Q: What does PBE give for ZrTiTa₂Ir₄Si₄ in Pm (-3% biaxial strain in the (001) plane)?
A: The electronic density of states near the Fermi level (within about 0.4 eV) is 0.505 states/eV per atom, the energy relative to the unstrained structure is 36.10 meV per atom and the ⟨σ_∥⟩ (tension positive) is -12.92 GPa.

Q: What does PBEsol give for Co₂GaSn in P4/mmm (at 6 GPa)?
A: The net magnetization is 0.3 μ_B/atom.

Q: What does SCAN give for Ag₂CuSn in P3m1 (remark: doubtful: it includes the strain energy of another functional's geometry)?
A: The formation enthalpy is 0.2 eV atom⁻¹.

Q: What does PET-OMAD-S (machine-learned potential) give for LiMg in P4/mmm (remark: doubtful)?
A: The single-crystal elastic constant C44 is 27.76 GPa, the ν (Hill average) is 0.246, the aggregate compressional wave velocity V_P is 5.910 km s⁻¹, the polycrystalline shear wave velocity is 3.429 km s⁻¹ and the Debye temperature derived from elastic moduli is 418.7 K.